First-principles data

[r2SCAN+rVV10] YZnAsO (P4/nmm, #129): E_form = -2.1 eV per atom